- Al replacing Si at the (211) twin in C11b-structured WSi2, substituting on the most compressed Si site, one solute atom per 0.85 nm²: r2SCAN meta-GGA (remark: not checked against measurements) ΔE_seg from a substitutional site in bulk WSi2 (negative = attractive) 0.31 eV
- As substituting for Si at the coincidence interface of tetragonal WSi2(110) with Si-terminated 3C-SiC(111), substituting on the most open Si site, one solute atom per 0.71 nm², matched at 4:9 surface cells, rotated by 0.2°, SiC strained by -1.7% and -2.5%: r2SCAN meta-GGA (remark: not checked against measurements; an idealized interface, with no sites tried inside the SiC) ΔE_seg from a substitutional site in bulk WSi2 (negative = attractive) -1.40 eV